Simulation summary

We ran DFT-r2SCAN on orthorhombic Pr2Ni3Ge5 (Ibam) and found that its mean Bader charge (Pr) is 1.52 e, its mean Bader charge (Ni) is -0.41 e and its mean Bader charge (Ge) is -0.36 e.
We ran DFT-r2SCAN on monoclinic Sc2Se (C2/m) and found that its mean Bader charge (Sc) is 0.83 e and its mean Bader charge (Se) is -1.65 e.
When tetragonal Ba2Cu3O4F2 (I4/mmm) is calculated with r2SCAN+U, the mean Bader charge (Ba) is 1.63 e, the mean Bader charge (Cu) is 1.13 e, the mean Bader charge (O) is -1.23 e and the mean Bader charge (F) is -0.87 e.
When orthorhombic ScZnIn2 (Cmcm) is calculated with DFT-r2SCAN, the mean Bader charge (Sc) is 1.39 e, the mean Bader charge (Zn) is -0.38 e and the mean Bader charge (In) is -0.51 e.
We ran r2SCAN+U on trigonal NaCoFeF6 (P-31c) and found that its mean Bader charge (Na) is 0.92 e, its mean Bader charge (Co) is 1.55 e, its mean Bader charge (Fe) is 2.14 e and its mean Bader charge (F) is -0.77 e.
When Y2Mo2Si2C (C2/m) is calculated with DFT-r2SCAN, the mean Bader charge (Y) is 1.71 e, the mean Bader charge (Mo) is 0.26 e, the mean Bader charge (Si) is -1.10 e and the mean Bader charge (C) is -1.75 e.
When hexagonal Zr3InC2 (P63/mmc) is calculated with DFT-r2SCAN, the mean Bader charge (Zr) is 1.74 e, the mean Bader charge (In) is -0.95 e and the mean Bader charge (C) is -2.14 e.
When L12 TaCo3 (Pm-3m) is calculated with DFT-r2SCAN, the mean Bader charge (Ta) is 1.26 e and the mean Bader charge (Co) is -0.42 e.
When tetragonal Ba4Ag (I4/m) is calculated with DFT-r2SCAN, the mean Bader charge (Ba) is 0.42 e and the mean Bader charge (Ag) is -1.69 e.
When La2Ir2Ag (Immm) is calculated with DFT-r2SCAN, the mean Bader charge (La) is 1.45 e, the mean Bader charge (Ir) is -1.26 e and the mean Bader charge (Ag) is -0.37 e.
When orthorhombic ZnPdP2O7 (Imma) is calculated with DFT-r2SCAN, the mean Bader charge (Zn) is 1.51 e, the mean Bader charge (Pd) is 0.95 e, the mean Bader charge (P) is 3.87 e and the mean Bader charge (O) is -1.46 e.
We ran r2SCAN+rVV10 on RbLaP2S6 (P21/c) and found that its mean Bader charge (Rb) is 0.84 e, its mean Bader charge (La) is 1.98 e, its mean Bader charge (P) is 1.39 e and its mean Bader charge (S) is -0.93 e.
We ran DFT-r2SCAN on tetragonal Hf2CoAl8 (P4/mmm) and found that its mean Bader charge (Hf) is 0.80 e, its mean Bader charge (Co) is -4.13 e and its mean Bader charge (Al) is 0.32 e.
We ran r2SCAN+rVV10 on Nb2S (P4/nmm) and found that its mean Bader charge (Nb) is 0.58 e and its mean Bader charge (S) is -1.15 e.
When monoclinic Ba2CuAu2 (C2/m) is calculated with DFT-r2SCAN, the mean Bader charge (Ba) is 1.25 e, the mean Bader charge (Cu) is -0.30 e and the mean Bader charge (Au) is -1.10 e.
When monoclinic C16H13BN2 (P21) is calculated with r2SCAN+rVV10, the mean Bader charge (C) is -0.02 e, the mean Bader charge (H) is 0.10 e, the mean Bader charge (B) is 2.20 e and the mean Bader charge (N) is -1.59 e.